Within HSEsol, Cu₂ZrSSeTe (space group No. 12) is found to have a computed bandgap energy of 0.88 eV.
A niobium-on-silicon substitution in Zn₂SiO₄-V (1 in every 4 substituted) was studied in DD-RSH-CAM, where its computed widest gap in the density of states around E_F equals 3.095 eV, its total spin magnetic moment of the cell equals 1 Bohr magnetons and its max. atomic spin moment m_s equals 0.767 Bohr magnetons. Measurements on undoped Zn2SiO4 (willemite, R-3) find a band gap of 5.4 eV.
Within r2SCAN, a neutral cesium vacancy defect in Cs₂MgI₄ (space group No. 139) (vs. pure elements, 35 atoms/cell) is found to have a ΔE_f of 4.68 eV.
rhombohedral LaCuO₃ was studied in AM05, where its average DOS within approximately ±0.4 eV of the Fermi level equals 0.270 states/eV per atom.
The (1 1 0) facet of LaYNiCu (space group No. 38) (8.5 Å thin film) was studied in r2SCAN, where its average nearest-neighbor distance equals 2.620 Å, its slab thickness d between the centres of the outermost atoms equals 8.642 Å and its closest atom–atom distance equals 2.318 Å.
Within optB88-vdW, a neutral native silicon interstitial in Ca₃Cu₄Si₂ (space group No. 12) (vs. pure elements, 27 atoms/cell) (remark: doubtful: it includes the strain energy of another functional's geometry) is found to have a ΔE_f of 0.11 eV.
In2SnGeGa2Te6 (space group Amm2) was studied in LDA (remark: doubtful: it includes the strain energy of another functional's geometry), where its mixing energy relative to InGeGaTe₃ and InSnGaTe₃ in the I4mm structure equals 5.277 meV/atom.
cubic Laves phase YbFe2 (space group Fd-3m) was studied in LAK (remark: 4f moments left out), where its average DOS within approximately ±0.4 eV of the Fermi level equals 1.184 states/eV per atom, its spin polarization P close to the Fermi level equals -77.47 % and its max. atomic spin moment m_s equals 2.720 Bohr magnetons.
Within LDA, a neutral Se-on-Ga antisite in LaGaSe2 (space group C2) (32-atom cell, from the pure elements) (remark: doubtful: it includes the strain energy of another functional's geometry) is found to have a ΔE_f of 1.37 eV.
A neutral antimony vacancy defect in ordered Cs₀.₅K₀.₅CdSb (space group No. 164) (vs. pure elements, 24 atoms/cell) was studied in r2SCAN, where its ΔE_f equals 2.57 eV.
ordered Ta₀.₇₅Nb₀.₂₅Co₂ (space group No. 44) was studied in r2SCAN (remark: doubtful), where its V/N equals 12.9 A^3/atom.
Within r2SCAN, a neutral rhodium vacancy defect in LaRh₂CoGa₄ (space group No. 166) (32 atoms per supercell) is found to have an average DOS within approximately ±0.4 eV of the Fermi level of 0.468 states/eV per atom.
Within r²SCAN+SOC, a tellurium-on-phosphorus substitution in MoPAs (space group No. 12) (1 in every 12 substituted) is found to have an average DOS within approximately ±0.4 eV of the Fermi level of 0.317 states/eV per atom.
RbKCuAuCl2Br4 (space group I-4m2) was studied in HSE06, where its mixing energy relative to Rb₂CuAuCl₂Br₄ and K₂CuAuCl₂Br₄ in the I4/mmm structure equals 0.316 meV/atom.
A zirconium-on-zinc substitution in wurtzite ZnSe (space group No. 186) (1 in every 24 substituted) was studied in r²SCAN-L (remark: doubtful: the moment doesn't fit the electron count, so bands are partly filled on this k-mesh), where its total spin magnetic moment of the cell equals 1.75 Bohr magnetons and its max. atomic spin moment m_s equals 1.063 Bohr magnetons.
Within HSE06+D3(BJ), Hf4S2Se5Te (space group Pm) is found to have a computed widest gap in the density of states around E_F of 0.235 eV and a computed highest occupied to lowest unoccupied eigenvalue gap of 0.235 eV.
Within HSE06, Sr substituting for La in LaYbS3 (space group Cmcm) (1 in 6) is found to have an average DOS within approximately ±0.4 eV of the Fermi level of 0.560 states/eV per atom.
Within HISS, RhNiCuGa (space group No. 216) is found to have an average DOS within approximately ±0.2 eV of the Fermi level of 0.181 states/eV per atom and a mean Fermi velocity ⟨v_F⟩ of 8.898 10⁵ m/s.
Within HSE06, a strontium-on-calcium substitution in cubic CaSiO₃ perovskite (space group No. 221) (with 12.5% strontium) is found to have a lattice parameter a of 3.578 Å, a mean distance between the dopant and its 12 nearest neighbours of 2.557 Å and a volumetric strain based on volume per atom of 0.885 %.
A (100) film of VTaC2 (about 13 Å thick, with W for the outermost V) was studied in PBEsol, where its average nearest-neighbor distance equals 2.082 Å, its geometric thickness (center to center of the outermost atoms) equals 11.11 Å and its nearest-neighbor distance between a substituted site and the rest of the film equals 1.978 Å.
Ir₂Pd₂CoNi₃Si₄ (space group No. 42) was studied in SevenNet-l3i5 (machine-learned potential), where its S-wave velocity of the polycrystalline material equals 2.375 km s⁻¹ and its Θ_D (elastic) equals 342.9 K.
A neutral La vacancy (next to 12 Cu and 4 La) in La3Cu8Zn (space group P3m1) (36-atom cell) was studied in r²SCAN+SOC, where its average DOS within approximately ±0.4 eV of the Fermi level equals 0.513 states/eV per atom.
Within PBEsol+DMFT, Ba2NbO4 (space group I4/mmm) is found to have a largest paramagnetic-state d-shell local moment at long times of 0.398 Bohr magnetons, a largest instantaneous d-electron local moment of 1.484 Bohr magnetons and a quasiparticle mass enhancement of 1.404.
Within MACE-MPA-0 (machine-learned potential), Cr₄Ru₈BeSn₃ (space group No. 221) (remark: not the ground state) is found to have a V/N of 14.4 A^3/atom.
Within r²SCAN-L, Hf₂ScPt₂Ag₃ (space group No. 38) is found to have a computed bandgap energy of 0.00 eV.
The (11-20) facet of LiMnIrO₆ (space group No. 149) (10.0 Å thin film) was studied in PBEsol (remark: doubtful), where its computed bandgap energy equals 0.00 eV.
Within HSE12s+SOC, a (110)-oriented slab of TiMo₂ (~11 Å thick, outermost Ti replaced by Nb) is found to have a workfunction of 4.59 eV.
An indium-on-vanadium substitution (site 1 of 2) in V₄GaSiN₂ (space group No. 187) (1 in every 16 substituted) was studied in r2SCAN, where its average DOS within approximately ±0.4 eV of the Fermi level equals 0.699 states/eV per atom.
ordered In₀.₆Ga₀.₄As₀.₁P₀.₅Sb₀.₄ (space group No. 5) was studied in PET-OMat-S (machine-learned potential), where its longitudinal sound velocity v_l (polycrystalline) equals 4.211 km s⁻¹, its S-wave velocity of the polycrystalline material equals 2.392 km s⁻¹ and its Θ_D (elastic) equals 260.2 K.
PdCo3SiGe3 (space group Cm) was studied in PBEsol, where its E_form equals -0.31 eV atom⁻¹.
Within optB86b-vdW, a zirconium-on-calcium substitution in Ca₂RuZn₃ (space group No. 166) (1 in every 8 substituted) is found to have an average DOS within approximately ±0.4 eV of the Fermi level of 0.550 states/eV per atom.
Within r²SCAN+SOC, the (0 0 1) facet of LaIn₃Bi₂ (space group No. 15) (4.6 Å thin film) (remark: doubtful: it includes the strain energy of another functional's geometry) is found to have a surface energy of 0.41 J/m2.